{"compound": "Ga2AsSb (110) with a Mo2C overlayer", "method": "r2SCAN meta-GGA", "interface energy E_int [J/m^2]": 1.55}
{"compound": "3C-SiC (110) with an ErAu overlayer", "method": "r2SCAN meta-GGA", "interface energy E_int [J/m^2]": 2.00}